Computed values

## fcc Ru, neutral C at an interstitial site, calculated in a cell of 27 atoms
AM05 results
near-Fermi-level density of states (DOS, window half-width ≈ 0.4 eV): 0.925 states/eV per atom

## In5AlN6 (space group P31m), (10-10) surface, 5.2 Å film
GGA-PBEsol results
average nearest-neighbor distance: 2.013 Å
film thickness measured between the outermost atomic centers: 3.698 Å
shortest interatomic distance: 1.911 Å

## IrNiCu (space group P3m1, trigonal)
SCAN results
V/N: 12.1 Å³/atom

## (110) C1b MnPtSb surface, 6.6 Å slab
DFT-LDA results
computed energy gap: 0.00 eV

## AuGa (space group Pnma, orthorhombic)
GGA-PBE results
near-Fermi-level density of states (DOS, window half-width ≈ 0.2 eV): 0.264 states/eV per atom

## Pb$_{4}$SnSe$_{2}$Te$_{3}$ (space group Cm, monoclinic)
DFT-LDA results
computed max. energy gap near E$_{F}$: 0.391 eV
computed energy of the lowest unoccupied state relative to the highest occupied state: 0.391 eV

## ordered W$_{0.5}$Mo$_{0.5}$Se$_{2}$ (space group Pmma, orthorhombic)
GLLB-SC results
direction-averaged hole mass m$_{h}$ (harmonic mean): 0.965 m_e

## GeTiO4 (space group Cmmm), (100) surface, 13.0 Å film
GGA-PBE results
electron affinity χ: 5.98 eV

## Ga2Al3 (space group C2/m)
r²SCAN+D3(BJ)-ATM results
remark: doubtful
near-Fermi-level density of states (DOS, window half-width ≈ 0.4 eV): 0.333 states/eV per atom

## In, (111) film, about 8 Å thick, with Au for the outermost In
r²SCAN results
E$_{vac}$ − E$_{F}$: 4.03 eV

## (100) LaPd$_{2}$Ge$_{2}$ surface (space group I4/mmm, tetragonal), 4.3 Å slab
GGA-PBE results
E$_{vac}$ − E$_{F}$: 3.75 eV

## SnSi5 (space group I-4m2), (100) surface, 5.9 Å film, hydrogen-capped
GGA-PBEsol results
electron affinity χ: 3.57 eV

## (010) SnPb$_{2}$Mg$_{3}$Se$_{6}$ surface (space group C2/m, monoclinic), 18.5 Å slab
PBE0@PBE results
computed direct band gap: 1.490 eV

## HfPtSSe3 (space group Pm), sheet, 1 layer
DFT-LDA results
direction-averaged hole mass m$_{h}$ (harmonic mean): 0.433 m_e

## (010) MoPAs surface (space group Cmc2$_{1}$, orthorhombic), 11.6 Å slab
DFT-LDA results
E$_{vac}$ − E$_{F}$: 4.92 eV

## (11-20) ordered In$_{0.5}$Al$_{0.5}$N surface (space group P3m1, trigonal), 5.0 Å slab
HSE results
computed energy gap: 1.72 eV
measured: In0.5Al0.5N (alloy, wurtzite, P63mc): optical gap = 2.56 eV (film, sputtered on sapphire, degenerate n-type 10^20-10^21 cm-3, Burstein-Moss shifted)

## (001) B20 CoSi surface (space group P2$_{1}$3, cubic), 8.8 Å slab
GGA-PBEsol results
E$_{vac}$ − E$_{F}$: 4.59 eV
measured: CoSi (P213): work function = 4.87 eV (polycrystal)

## In$_{2}$Ga$_{3}$AlP$_{6}$ (space group Pm, monoclinic)
GGA-PBE results
V/N: 22.6 Å³/atom

## (10-10) Sc$_{2}$GaN$_{3}$ surface (space group P-3m1, trigonal), 10.9 Å slab
PW91 results
remark: doubtful: it includes the strain energy of another functional's geometry
surface energy γ: 2.73 J/m2

## (10-10) Sn$_{3}$SeTe$_{2}$ surface (space group P-3m1, trigonal), 7.6 Å slab
SevenNet-0 (machine-learned potential) results
surface energy γ: 0.22 J/m2

## BiSbSeTe$_{2}$, P substitutional on Te (site 2 of 4) in a sheet, 1 out of 8
PBE+D3(BJ) results
remark: doubtful: it includes the strain energy of another functional's geometry
substitution energy: 1.41 eV

## Pt$_{3}$NiAl$_{4}$ (space group R3, rhombohedral), neutral Ni vacancy defect, vs. pure elements, 32 atoms/cell
r²SCAN results
remark: doubtful: it includes the strain energy of another functional's geometry
E$_{f}$: 1.10 eV

## (110) FeIrAl$_{2}$ surface (space group Fm-3m, cubic), 8.3 Å slab
GGA-PBEsol results
magnetization M: 0.31 μB per atom

## ordered W$_{0.4}$Mo$_{0.6}$ (space group C2/m, monoclinic), neutral Mo vacancy defect (site 1 of 2), calculated in a cell of 25 atoms
GGA-PBEsol results
mean outward relaxation of the nearest neighbours around the defect: -0.018 Å
largest displacement magnitude among host-lattice atoms: 0.025 Å